DFT results

| compound | space group | system | functional | volume per atom [Å³/atom] |
|---|---|---|---|---|
| tetragonal EuHCl | P4/nmm | under uniaxial strain of -0.5% in the [110] direction | PET-OMat-S (machine-learned potential) | 18.8 |